First-principles data

An In atom (bonded to 5 O; 3.14 Å from the defect) at interstitial H (charge -1; as a hydroxyl; nearest metals Zn at 2.6 Å, In at 2.8 Å, In at 2.9 Å, In at 3.1 Å and In at 3.1 Å) in amorphous In-Ga-Zn-O (In:Ga:Zn = 5:1:3) was studied in r2SCAN meta-GGA (remark: not checked against measurements; a learned potential made the glass; metals trap two of the electrons, and in HSE06 such forms are almost never as stable as charge +1; includes a lasting rearrangement of the glass; without the cell's charged background, about 0.2 eV higher per unit of positive charge; with the core hole its sign may differ), where its initial-state In 1s core-level binding energy shift relative to the In average in the defect-free film equals -0.21 eV and its initial-state In 1s core-level binding energy shift relative to the same atom in the defect-free structure equals -0.09 eV.